## N_O-H complex near the a-HfO2/a-InGa3Zn2O8 interface, distance from interface 1 into the amorphous InGa3Zn2O8: 6.4 Å
TASK results
remark: one site in one model; a metastable level in HSE06; the passivant doesn't stay bonded at the defect; includes a wider rearrangement of the stack; its depth differs with its charge; the same calculation in HSE06 missed its lab check
trap energy E_T − E_V for the +2/+1 transition, with respect to the a-InGa3Zn2O8 valence band: 0.01 eV

## an O vacancy with added N near the interface of amorphous Al2O3 on amorphous InGa3Zn2O8, 0.3 Å into the amorphous InGa3Zn2O8 from interface 1
hybrid DFT (HSE06) results
remark: one site in one model; a metastable level; the glass itself may hold the carrier; this method missed its lab check
trap energy E_T − E_V for the +1/0 transition, with respect to the a-InGa3Zn2O8 valence band: 2.17 eV